{"compound": "Y4IrI5", "space_group": "C2/m", "method": "PBEsol, from the Fermi surface", "⟨ħω_p⟩ [eV]": 1.09}
{"compound": "orthorhombic FeLi4Sb2", "space_group": "Pma2", "method": "r2SCANh", "r²SCANh bandgap Eg [eV]": 1.12, "Eg,dir − Eg (r2SCANh) [eV]": 0.05}
{"compound": "trigonal PbCd2As2", "space_group": "P-3m1", "method": "r2SCAN+rVV10", "crystal density [g/cm³]": 7.74, "signed distance to the hull of all other phases (positive above) [meV atom⁻¹]": -29, "E_coh [eV atom⁻¹]": 2.54}
{"compound": "Th5Ge3", "space_group": "P63/mcm", "method": "r2SCAN meta-GGA", "magnetization M [μB per atom]": 0.00}